First-principles data

When Ru substituting for Co in alpha′-FeCo (site fraction 1/16) is calculated with r2SCAN, the near-Fermi-level density of states (DOS, window half-width ≈ 0.4 eV) is 0.454 states/eV per atom, the spin polarization near the Fermi level is -40.34 %, the total spin magnetic moment of the cell is 75.52 μ_B and the largest local magnetic moment (spin contribution) is 3.003 μ_B.
When Cd substituting for Ti in AgTi$_2$ [I4/mmm, no. 139] (x_Cd = 10%) is calculated with PBEsol, the near-Fermi-level density of states (DOS, window half-width ≈ 0.4 eV) is 0.798 states/eV per atom.
When Zr6Al2P [P-62m] is calculated with LDA, the near-Fermi-level density of states (DOS, window half-width ≈ 0.4 eV) is 1.054 states/eV per atom.
When neutral antisite Ca on the Zn sublattice in ZnPt$_4$Ca$_2$Si$_3$ [P$\bar{4}$m2, no. 115] (40 atoms/cell) is calculated with PBEsol, the near-Fermi-level density of states (DOS, window half-width ≈ 0.4 eV) is 0.506 states/eV per atom.
When neutral antisite Co on the Zr sublattice in GaCoFeZr [F$\bar{4}$3m, no. 216] (32 atoms/cell) is calculated with BEEF-vdW, the near-Fermi-level density of states (DOS, window half-width ≈ 0.4 eV) is 0.749 states/eV per atom, the spin polarization near the Fermi level is -3.32 %, the total spin magnetic moment of the cell is 4.5 μ_B and the largest local magnetic moment (spin contribution) is 1.891 μ_B.
We ran PBEsol on Pb substituting for Co in C15 Co$_2$Nb (site fraction 1/16) and found that its near-Fermi-level density of states (DOS, window half-width ≈ 0.4 eV) is 1.446 states/eV per atom.
When a neutral Ru vacancy (site 2 of 3) in CoRu$_3$Y$_2$Si$_4$ [P$\bar{4}$m2, no. 115] (30 atoms/cell) is calculated with r2SCAN+rVV10, the near-Fermi-level density of states (DOS, window half-width ≈ 0.4 eV) is 0.450 states/eV per atom.
When a neutral O interstitial defect in Ag$_4$PdSr [P$\bar{6}$m2, no. 187] (36 atoms/cell) is calculated with HSE03 (remark: doubtful), the near-Fermi-level density of states (DOS, window half-width ≈ 0.4 eV) is 0.224 states/eV per atom.
When a neutral H interstitial defect in GaHf$_3$N [Cmcm, no. 63] (30 atoms/cell) is calculated with r2SCAN+SOC, the near-Fermi-level density of states (DOS, window half-width ≈ 0.4 eV) is 0.451 states/eV per atom.
We ran SCAN+rVV10 on Al$_4$Fe$_2$Sc [I4/mmm, no. 139] and found that its near-Fermi-level density of states (DOS, window half-width ≈ 0.4 eV) is 0.533 states/eV per atom, its spin polarization near the Fermi level is -9.98 % and its largest local magnetic moment (spin contribution) is 2.226 μ_B.
When W4Te3S5 [Pm] is calculated with r2SCAN+D3(BJ), the near-Fermi-level density of states (DOS, window half-width ≈ 0.4 eV) is 0.222 states/eV per atom and the mixing energy relative to WTe$_2$ and WS$_2$ in the Pmn21 structure is -14.08 meV per atom.
We ran r2SCAN on O substituting for N (site 2 of 7) in Ti$_3$Zr$_2$Hf$_2$N$_7$ [R3m, no. 160] (x_O = 4.76%) and found that its near-Fermi-level density of states (DOS, window half-width ≈ 0.4 eV) is 0.368 states/eV per atom.
When C substituting for N (next to 1 Cr, 1 Ti and 4 W) in Cr$_2$WTiN$_2$ [P4mm, no. 99] (site fraction 1/8) is calculated with PBEsol, the near-Fermi-level density of states (DOS, window half-width ≈ 0.4 eV) is 0.442 states/eV per atom.
We ran r2SCAN on neutral antisite Mn on the Ti sublattice in Mn$_3$NbTi$_2$ [P4/mmm, no. 123] (24 atoms/cell) (remark: doubtful) and found that its near-Fermi-level density of states (DOS, window half-width ≈ 0.4 eV) is 0.759 states/eV per atom, its spin polarization near the Fermi level is -46.78 %, its total spin magnetic moment of the cell is 14.47 μ_B and its largest local magnetic moment (spin contribution) is 3.717 μ_B.
We ran HSE12s on TiCo2NiSi5 [P3m1] and found that its near-Fermi-level density of states (DOS, window half-width ≈ 0.4 eV) is 0.275 states/eV per atom.
When Zr$_3$Ni$_2$Ge$_4$ [C2/m, no. 12] is calculated with rev-vdW-DF2, the near-Fermi-level density of states (DOS, window half-width ≈ 0.4 eV) is 0.508 states/eV per atom.
When Ag substituting for Pt in PtCoO2 [R-3m] (14.3% Ag) is calculated with AM05, the near-Fermi-level density of states (DOS, window half-width ≈ 0.4 eV) is 0.331 states/eV per atom.
When Ga substituting for Sn in SnPt$_2$Sc [P6$_3$/mmc, no. 194] (site fraction 1/8) is calculated with optB88-vdW, the near-Fermi-level density of states (DOS, window half-width ≈ 0.4 eV) is 0.459 states/eV per atom.
When Hf substituting for Zr (13-fold site) in Zr$_3$Fe$_2$Si$_4$ [C2/m, no. 12] (site fraction 1/9) is calculated with HSE06, the near-Fermi-level density of states (DOS, window half-width ≈ 0.4 eV) is 0.330 states/eV per atom.
We ran rev-vdW-DF2 on H substituting for N (site 2 of 4) in Ti7NbN8 [R-3m] (12.5% H) and found that its near-Fermi-level density of states (DOS, window half-width ≈ 0.4 eV) is 0.401 states/eV per atom.
We ran PBEsol on a neutral W vacancy in InWTi$_2$ [P4/mmm, no. 123] (32 atoms/cell) and found that its near-Fermi-level density of states (DOS, window half-width ≈ 0.4 eV) is 0.728 states/eV per atom.
When neutral antisite Mo on the Mn sublattice in MnMoV$_2$ [P4/mmm, no. 123] (32 atoms/cell) is calculated with HSEsol, the near-Fermi-level density of states (DOS, window half-width ≈ 0.4 eV) is 0.472 states/eV per atom.
When Na substituting for Mo in beta-Mn-type Al$_2$Mo$_3$C (site fraction 1/12) is calculated with MS0, the near-Fermi-level density of states (DOS, window half-width ≈ 0.4 eV) is 0.508 states/eV per atom.
We ran HSE06 on a neutral As vacancy (site 1 of 2) in In$_6$P$_2$As$_3$Sb [P2/m, no. 10] (24 atoms/cell) and found that its near-Fermi-level density of states (DOS, window half-width ≈ 0.4 eV) is 0.304 states/eV per atom.
When Ge substituting for Ga in Mo2GaC MAX phase [P63/mmc] (1 in 8) is calculated with HSE06, the near-Fermi-level density of states (DOS, window half-width ≈ 0.4 eV) is 0.429 states/eV per atom.
When a neutral O vacancy (site 1 of 2) in Zr$_2$O [P$\bar{3}$1m, no. 162] (27 atoms/cell) is calculated with r2SCAN+SOC (remark: doubtful: the average over energy may be far from the value at the Fermi level itself, and can even change the other way), the near-Fermi-level density of states (DOS, window half-width ≈ 0.4 eV) is 0.468 states/eV per atom.
When neutral antisite Ge on the Mo sublattice in MoGeO$_4$ [I4$_1$md, no. 109] (24 atoms/cell) is calculated with LDA, the near-Fermi-level density of states (DOS, window half-width ≈ 0.4 eV) is 0.447 states/eV per atom, the total spin magnetic moment of the cell is 0.000 μ_B and the largest local magnetic moment (spin contribution) is 0.000 μ_B.
When Sn substituting for Ti (site 1 of 2) in NbTi$_2$ZrN$_4$ [P4mm, no. 99] (site fraction 1/8) is calculated with r2SCAN, the near-Fermi-level density of states (DOS, window half-width ≈ 0.4 eV) is 0.416 states/eV per atom.
We ran r2SCAN on Ni substituting for Co (site 4 of 4) in Co$_2$Ru$_3$Mo$_2$ [P3m1, no. 156] (x_Ni = 25%) and found that its near-Fermi-level density of states (DOS, window half-width ≈ 0.4 eV) is 0.939 states/eV per atom, its spin polarization near the Fermi level is -19.34 %, its total spin magnetic moment of the cell is 6.046 μ_B and its largest local magnetic moment (spin contribution) is 2.033 μ_B.
We ran LDA on Sn substituting for In (site 1 of 7) in In$_{11}$Ti$_5$ [P4mm, no. 99] (site fraction 1/22) and found that its near-Fermi-level density of states (DOS, window half-width ≈ 0.4 eV) is 0.622 states/eV per atom.
We ran vdW-DF3-opt2 on Mo substituting for Ta (3-fold site) in InTa$_3$B$_2$ [P6$_3$/mmc, no. 194] (site fraction 1/18) and found that its near-Fermi-level density of states (DOS, window half-width ≈ 0.4 eV) is 0.309 states/eV per atom.
When neutral antisite Pt on the Ge sublattice (next to 2 Pt and 4 W) in Pt$_2$WGe$_3$ [Pmc2$_1$, no. 26] (24 atoms/cell) is calculated with PBEsol, the near-Fermi-level density of states (DOS, window half-width ≈ 0.4 eV) is 0.378 states/eV per atom.